formula; space group; system; method; result
RbCu3TiSe4; P-43m; -; HSE06 hybrid DFT; "computed least direct gap 2.96 eV; computed band gap with spin-orbit coupling 2.37 eV"
ScSbO4; Cmmm; -; HSE06 hybrid DFT; computed least direct gap 3.50 eV
Ta4SiTe4(010) slab; Pbam; -; r2SCAN+rVV10; surface energy 0.15 J/m2
ordered NiIn0.2Al0.8(001) slab; P4/mmm; no spin; r2SCAN meta-GGA; work function 3.96 eV
Sr3SbBO3; P6_3/mmc; -; r2SCAN meta-GGA; "density 4.35 g/cm³; energy above competing phases -56 meV/atom; cohesive energy 5.42 eV/atom"
BiInTe2; R-3m; -; r2SCAN+rVV10; "mean linear thermal expansion at 300 K in the full quasi-harmonic approximation by r2SCAN 25.1 10⁻⁶/K; share of the positive part of the expansion at 300 K that modes with a negative Grüneisen parameter cancel, by r2SCAN 0.00 %"
AgCd2InS4; Pmn21; -; r2SCAN meta-GGA; electronic permittivity by r2SCAN 5.84
HfSeI; P4_2/mmc; -; r2SCAN+rVV10; computed band gap 0.00 eV
MnCo3Ga4(110) slab; P4/mmm; slab: large; r2SCAN meta-GGA; adsorption energy of F by r2SCAN -0.447 eV
ordered Hf1.5Zr0.5N(100) slab; C2/m; -; r2SCAN meta-GGA; surface energy 2.31 J/m2
Fe2Co13(10-1) slab; C2/m; -; r2SCAN meta-GGA; work function 4.29 eV
Cd3Zn2Se4S; Imm2; -; r2SCAN meta-GGA; electronic permittivity by r2SCAN 6.29
Hf15TcO32; Cm; (001) surface; r2SCAN meta-GGA; surface energy 1.21 J/m2
LaNi2GeSb; P4/nmm; -; r2SCAN meta-GGA; magnetic moment 0.00 μB/atom
La3Ni2O7; Cmcm; (111) surface; r2SCAN meta-GGA; surface energy 1.24 J/m2
Cs4TlI5; I4; -; r2SCAN+rVV10; formation energy -1.54 eV/atom
Hg2SiTe4; I-4; -; r2SCAN+rVV10; formation energy -0.15 eV/atom
AgMgInSe3(130) slab; C222_1; -; r2SCAN meta-GGA; "semilocal ionisation energy 5.91 eV; semilocal electron affinity 4.72 eV"
KLiTe; P4/nmm; -; HSEsol; magnetic moment 0.00 μB/atom
Ba3V2O7; I4/mmm; -; r2SCAN+rVV10; formation energy -3.04 eV/atom
Ba3Ga2O6; I4/mmm; gap: HSE06, wavelength: 589, thickness: 500; r2SCAN with independent particles and HSE06's gap, at 589 nm; "refractive index at 589 nm, if that lies below the direct gap 2.04; birefringence at 589 nm, if that lies below the direct gap 0.079"
Si3As4; I-42m; -; the study of doping limits (r2SCAN+rVV10, against HSE06's band edges); "p-type doping limit above the valence-band top -0.43 eV; n-type doping limit below the conduction-band bottom -0.743 eV"
La2Rh2Zn; C2/c; -; r2SCAN meta-GGA; "spin polarisation of the current, negative for the minority spin 0.00 %; lowest plasma frequency of any direction 2.48 eV; highest plasma frequency of any direction 2.70 eV; resistivity times mean free path 25.2 10⁻¹⁶ Ω m²; resistivity times mean free path, along the best axis 24.1 10⁻¹⁶ Ω m²; resistivity times mean free path, along the worst axis 27.1 10⁻¹⁶ Ω m²"
BaCaSn; Pnma; elements: Ca and Sn; r2SCAN meta-GGA; energy of the cheapest swap of Ca and Sn 4.21 eV
Ag2Al13; P-3m1; -; r2SCAN meta-GGA; "density 3.89 g/cm³; energy above competing phases 11 meV/atom; cohesive energy 3.50 eV/atom; states at Fermi level 0.34 per eV per atom"
LaIr2Ga3; Cmcm; -; r2SCAN meta-GGA; magnetic moment 0.00 μB/atom
Sn2SiS6; Ibam; -; G₀W₀@r2SCAN; computed band gap by G0W0 3.21 eV
Ca2PtO4(101) slab; Pbam; -; r2SCAN meta-GGA; surface energy 1.55 J/m2
CuCdAlTe3; C2221; -; a calculation of effective masses (r2SCAN on HSE06's structure, without spin-orbit coupling); "electron mass in the lightest direction 0.13 mₑ; electron mass in the heaviest direction 0.14 mₑ; density-of-states mass of the electrons 0.13 mₑ; electrons' distance to the next band at their edge 0.67 eV; electrons' least distance to the next band, among the states near their edge 0.58 eV; distance from the electrons' edge to the other spin's 0.00 eV"
monoclinic iron phosphate; -; -; HSE06 hybrid DFT; computed band gap 4.19 eV
Cu2MgGeSe4; I-42m; neutral Se vacancy; r2SCAN meta-GGA; change of the net moment by a vacancy 0.00 μB
FeSb2O6; P4_2/mnm; -; HSE06 hybrid DFT; "computed least direct gap 0.46 eV; density 6.41 g/cm³; energy above competing phases -7 meV/atom"